Formula; Space group; System; Theory; WF [eV]
(110)-oriented LaNiSi₂ surface; Cmcm; no spin; r2SCAN; 2.74
RhMo2O6; P42/mnm; (101) surface; r2SCAN; 6.19
(010)-oriented Cu₂Al surface; Cmcm; -; r2SCAN; 4.67
(112)-oriented Ni₅AlSi surface; P4/mmm; -; r2SCAN; 4.92
(101̄0)-oriented Ta₂Ga₂C surface; P6₃/mmc; -; r2SCAN+rVV10; 4.20
(101)-oriented NbGaSi surface; Cmcm; -; r2SCAN; 4.26
FeGaB; Cmcm; (010) surface; r2SCAN; 4.57
(022̄1)-oriented CoNi₃P₈ surface; R3̄; no spin; r2SCAN; 5.11
La2Ni2Ga; Immm; (100) surface, no spin; r2SCAN; 2.12
In2Ta3S6; P-62m; (0001) surface; r2SCAN+rVV10; 4.08
(100)-oriented Sc₅Ir₄Ga surface; Pmma; -; r2SCAN; 3.92
(011̄5)-oriented Ti₂MnCo₃ surface; R3̄m; -; r2SCAN; 4.39
SrSn2Bi; R-3m; (10-11) surface; r2SCAN+rVV10; 3.22
(001)-oriented NaBa₃Cu₅Ag surface; P2₁/m; -; r2SCAN; 2.09
(221)-oriented ZrGa₂Al surface; P4/mmm; -; r2SCAN; 4.14
Co3GaB; Pm-3m; (110) surface; r2SCAN; 4.10
(110)-oriented FeGa₄ surface; P4/mmm; -; r2SCAN; 4.08
(023)-oriented Y₄BiS₂ surface; Cmcm; -; r2SCAN+rVV10; 3.20
(101)-oriented FeBe surface; P4/mmm; -; r2SCAN; 5.04
Pt3B; P6322; (0001) surface; RPBE; 5.41
(130)-oriented ScTa₂C₃ surface; Immm; -; r2SCAN; 3.62
(210)-oriented cubic BaNbO₃ surface; -; -; r2SCAN+rVV10; 2.18
(211)-oriented Hf₂ZrSi₂ surface; P4/mbm; -; r2SCAN; 3.78
Bi3OTe3; P63/m; (20-21) surface; r2SCAN+rVV10; 3.93
(421)-oriented Ti₄Re₃Pd surface; P4/mmm; -; r2SCAN; 3.95
V2Cd2C; P-3m1; (0001) surface; r2SCAN; 4.17
(101̄0)-oriented Ni₂Nb₉S₆ surface; P6̄2m; no spin; r2SCAN+rVV10; 4.38
(112)-oriented Ti₂Fe₄GeSi surface; P4/mmm; no spin; PBEsol; 4.50
(102)-oriented MnNi₂CdSb₂ surface; I4̄2d; -; r2SCAN; 4.51
(101̄2)-oriented Ca₂ThO₃ surface; P6₃/mmc; -; r2SCAN; 2.51
Pd4AgHg3; P4/mmm; (112) surface; r2SCAN; 4.64
(001)-oriented Ti₄WGe₅Sb₅ surface; P4/nmm; -; r2SCAN; 4.85